Mg4Pb2Se5S (space group C2/m, monoclinic) by PBE0+SOC => ΔE_mix vs. P-3m1 Mg2PbS3 and P-3m1 Mg2PbSe3 2.137 meV per atom